{"formula": "Na₂YAgI₂Br₄", "sg": "P1", "xc": "HSE06", "theoretical band-gap energy [eV]": 4.26}
{"formula": "HfSnS₂Se₂", "sg": "Cm", "xc": "rVV10", "bulk elastic modulus [GPa]": 31}
{"formula": "TiPdNiAl", "sg": "F-43m", "xc": "r²SCAN", "average DOS within approximately ±0.2 eV of the Fermi level [states/eV per atom]": 0.813, "mean magnitude of the group velocity on the Fermi surface [10⁵ m/s]": 3.128, "ħω_p (directional average) [eV]": 4.208, "bulk resistivity × MFP, directional mean [10⁻¹⁶ Ω m²]": 9.794}
{"formula": "Hf₃C₂N", "sg": "I4/mmm", "xc": "r²SCAN", "elastic modulus C33 [GPa]": 565.7, "elastic modulus C44 [GPa]": 200.1, "Voigt-Reuss-Hill Poisson ratio ν_VRH": 0.189, "polycrystalline longitudinal sound velocity [km s⁻¹]": 6.457, "polycrystalline shear wave velocity [km s⁻¹]": 3.997, "θD from elastic constants [K]": 571.2}
{"formula": "BaCaPI", "sg": "R3m", "xc": "r²SCAN", "remark": "doubtful", "directional harmonic mean hole mass ⟨1/mh*⟩⁻¹ [m_e]": 0.965}
{"formula": "Sn₄SiGe₃", "sg": "P3m1", "xc": "PET-OMAD-S (machine-learned potential)", "softest optical mode frequency at q = 0 (negative if unstable) [cm⁻¹]": 31.94}
{"formula": "MoNiCuAl", "sg": "F4̄3m", "case": "with the lattice vectors of TiNiCuAl", "xc": "HLE17", "net magnetization [Bohr magnetons per atom]": 0.46}
{"formula": "Ba₃Ga₂O₆", "sg": "I4/mmm", "xc": "GW (G0W0@HSE06)", "theoretical band-gap energy [eV]": 2.70}
{"formula": "AgCuIn₂Te₄", "sg": "I4̄2m", "case": "(001) biaxial strain, ε = -1%", "xc": "B3LYP", "theoretical minimum direct band gap [eV]": 0.949}
{"formula": "GeSi₅", "sg": "I4̄m2", "xc": "HSE06", "remark": "doubtful: it includes the strain energy of another functional's geometry", "E_form [eV/atom]": 0.01}
{"formula": "KAg₂PO₃S", "sg": "Cm", "case": "with the lattice vectors of KNa₂PO₃S", "xc": "PBEsol", "remark": "without LO-TO splitting", "highest-frequency Γ mode without LO–TO splitting [cm⁻¹]": 1020}
{"formula": "MoRh₅", "sg": "P6̄2m", "xc": "r²SCAN", "ρ × λ parallel to the c axis [10⁻¹⁶ Ω m²]": 5.015}